C in Fd-3m, O on C's site next to O on C's site, charge -1, spin 1/2, about Cs symmetry, nucleus: C with 4 C at 1.49 to 1.55 Å, 1.49 Å from the atom with the most spin
functional: DD-PBE0 on HSE06 geometries
isotropic ¹³C hyperfine coupling constant: -21.3 MHz
b(¹³C) (where A∥ = a + 2b): 0.95 MHz
Voronoi spin population of the atom: -0.004 electrons